Simulation summary

Within r²SCAN on r²SCAN+rVV10 geometries, Zr in place of Zn at the 180° domain wall on (21-30) in wurtzite ZnO (an IDB* with a kink every 2½ cells, whose step moves those kinks, charge +2, one defect per 89 Å² of wall) (remark: not checked against measurements; uncorrected for its images' field, which can attract the wall) is found to have a domain-wall binding energy of the defect (positive = bound) of 0.256 eV and a defect energy offset between the two domains, magnitude of 0.000 eV.

N in place of O at the head-to-tail 90° domain wall on (101) in tetragonal PbTiO3 (charge -1, defect at (0.5, 0.5, 0) of the non-polar parent's cell, one defect per 89 Å² of wall) was studied in r²SCAN+rVV10 (remark: not checked against measurements; the periodic cell distorts the wall's potential step; uncorrected for its images' field, which can attract the wall), where its domain-wall binding energy of the defect (positive = bound) equals 0.009 eV and its defect energy offset between the two domains, magnitude equals 0.046 eV.

Within r²SCAN+rVV10, a proton bound to O at the head-to-tail 90° domain wall on (101) in tetragonal PbTiO3 (charge +1, defect at (0, 0.5, 0.5) of the non-polar parent's cell, one defect per 89 Å² of wall) (remark: not checked against measurements; the periodic cell distorts the wall's potential step; uncorrected for its images' field, which can attract the wall) is found to have a domain-wall binding energy of the defect (positive = bound) of 0.089 eV and a defect energy offset between the two domains, magnitude of 0.028 eV.